Task: estimate the transition-state theory on ωB97M-V//r²SCAN+rVV10 result for the reaction C6H4N3* + H* → benzotriazole at a full inhibitor layer of benzotriazole (bound by benzotriazole + NH2* → C6H4N3* + NH3; 3.4 per nm²) on amorphous Si3N4 film surface with NH2 and NH site densities of 4.3 and 4.3 nm⁻², respectively (cell footprint 1.16 nm²) (remark: r2SCAN+rVV10 missed its lab check on layers' densities and losses; its edge-sharing tetrahedra may be unusually reactive; one patch of a glass that a learned potential made; the slab has a lower form).
Answer: Arrhenius activation energy of desorption of the gaseous product (250 °C) 0.42 eV and log10 of the rate constant of desorption of the gaseous product in s⁻¹ (250 °C) 12.0

Task: estimate the transition-state theory on optB88-vdW//r²SCAN+rVV10 result for the reaction O-H* + MoCp2H2 → O-MoH2(C5H5)* + CpH (MoCp2H2 = bis(cyclopentadienyl)dihydridomolybdenum) on methylated amorphous SiO2 (a model of SiOCH), with 2.8 Si-CH3 and 1.4 OH per nm² (1.45 nm² cell, gas at 10 Pa) (remark: not checked against measurements; one patch of a glass that a learned potential made; the slab may have a lower form).
Answer: Arrhenius activation energy of desorption of the gaseous product (250 °C) 1.30 eV and log10 of the rate constant of desorption of the gaseous product in s⁻¹ (250 °C) 6.5

Q: What does transition-state theory on r²SCAN+rVV10 give for the reaction Ru(tmm)(CO)3 → Ru(tmm)(CO)2* + CO (Ru(tmm)(CO)3 = tricarbonyl(trimethylenemethane)ruthenium) at a full inhibitor layer of bis(dimethylamino)dimethylsilane (bound by SiMe2(NMe2)2 + H* → SiC4H12N* + C2H7N; 1.7 per nm²), less one molecule per cell, on amorphous HfO2 with 6.7 OH per nm² (1.19 nm² cell, gas at 10 Pa) (remark: not checked against measurements; one patch of a glass that a learned potential made; with estimated vibrations)?
A: The Arrhenius activation energy of desorption of the gaseous product (250 °C) is 0.48 eV, the log10 of the prefactor of desorption of the gaseous product in s⁻¹ (250 °C) is 13.9 and the log10 of the rate constant of desorption of the gaseous product in s⁻¹ (250 °C) is 9.2.

Q: What does transition-state theory on optB88-vdW//r²SCAN+rVV10 give for the reaction O-H* + HfCp2Me2 → O-Hf(C5H5)2Me* + CH4 (HfCp2Me2 = bis(cyclopentadienyl)dimethylhafnium) on OH-terminated amorphous Al2O3 (7.2 OH nm⁻²) (1.11 nm² periodic slab, gas held at 10 Pa) (remark: not checked against measurements; one patch of a glass that a learned potential made; the slab has a lower form)?
A: The Arrhenius activation energy of desorption of the gaseous product (250 °C) is 0.14 eV and the log10 of the rate constant of desorption of the gaseous product in s⁻¹ (250 °C) is 12.6.

Task: estimate the transition-state theory on rev-vdW-DF2//r²SCAN+rVV10 result for the reaction O-H* + MoO2Cl2 → O-MoO2Cl* + HCl at a full inhibitor layer of 3-hexyne (bound by hexyne + H* → C6H11*; 2.7 per nm²), less one molecule per cell, on OH-terminated amorphous TiO2 (4.1 OH nm⁻²) (1.46 nm² periodic slab, gas held at 10 Pa) (remark: not checked against measurements; one patch of a glass that a learned potential made; the separated products may be too high; with estimated vibrations).
Answer: Arrhenius activation energy of desorption of the gaseous product (400 °C) 0.32 eV and log10 of the rate constant of desorption of the gaseous product in s⁻¹ (400 °C) 12.6